crystal; system; theory; remark; ω(O-H), harmonic stretch [cm-1]; interatomic distance of the O–H bond [angstrom]; Bader charge on H [e]
interstitial H in amorphous In-Sn oxide (In:Sn = 5:1); charge -1, as a hydroxyl whose O is bonded to Sn at 2.10 Å, In at 2.36 Å, In at 2.47 Å, with the next O 1.57 Å from H; r²SCAN; "a learned potential made the glass; this method's wavenumbers just missed their lab check"; 2598; 1.023; 0.60
interstitial H in amorphous In-Zn oxide (In:Zn = 2:1); charge +1, as a hydroxyl whose O is bonded to In at 2.08 Å, In at 2.10 Å, with the next O 1.69 Å from H; r²SCAN; "a learned potential made the glass; this method's wavenumbers just missed their lab check"; 3067; 0.997; 0.63
amorphous indium tin oxide (In:Sn = 9:1 in atomic ratio) with interstitial hydrogen; charge +1, as a hydroxyl whose O is bonded to Sn at 2.10 Å, In at 2.15 Å, In at 2.52 Å, with the next O 1.49 Å from H; r²SCAN; "a learned potential made the glass; this method's wavenumbers just missed their lab check"; 2440; 1.031; 0.63
interstitial H in amorphous In-Hf oxide (In:Hf = 5:1); charge -1, as a hydroxyl whose O is bonded to In at 2.16 Å, Hf at 2.17 Å, In at 2.51 Å, with the next O 1.71 Å from H; r²SCAN; "a learned potential made the glass; this method's wavenumbers just missed their lab check"; 2993; 1.001; 0.62
amorphous indium germanium oxide (In:Ge = 5:1 in atomic ratio) with interstitial hydrogen; charge +1, as a hydroxyl whose O is bonded to In at 2.20 Å, In at 2.29 Å, In at 2.40 Å, with the next O 1.82 Å from H; r²SCAN; "a learned potential made the glass; this method's wavenumbers just missed their lab check"; 3368; 0.984; 0.60
interstitial H in amorphous In-Nb oxide (In:Nb = 5:1); charge -1, as a hydroxyl whose O is bonded to In at 2.18 Å, Nb at 2.24 Å, In at 2.57 Å, with the next O 1.6 Å from H; r²SCAN; "a learned potential made the glass; this method's wavenumbers just missed their lab check"; 3009; 0.999; 0.61
amorphous indium tin zinc oxide (In:Sn:Zn = 1:1:1 in atomic ratio) with interstitial hydrogen; charge +1, as a hydroxyl whose O is bonded to Zn at 2.09 Å, Sn at 2.17 Å, In at 2.24 Å, with the next O 2.51 Å from H; r²SCAN; "a learned potential made the glass; this method's wavenumbers just missed their lab check"; 3710; 0.968; 0.58
amorphous indium hafnium zinc oxide (In:Hf:Zn = 3:1:2 in atomic ratio) with interstitial hydrogen; charge +1, as a hydroxyl whose O is bonded to Zn at 2.03 Å, In at 2.13 Å, with the next O 1.67 Å from H; r²SCAN; "a learned potential made the glass; this method's wavenumbers just missed their lab check"; 3176; 0.990; 0.60
amorphous indium tungsten oxide (In:W = 14:1 in atomic ratio) with interstitial hydrogen; charge -1, as a hydroxyl whose O is bonded to In at 2.14 Å, In at 2.18 Å, In at 2.26 Å, with the next O 1.54 Å from H; r²SCAN; "a learned potential made the glass; this method's wavenumbers just missed their lab check"; 3255; 0.982; 0.63